First-principles data

Mo2RhNi [Pmmm], (110) surface, 11.0 Å film by LDA → work function 5.25 eV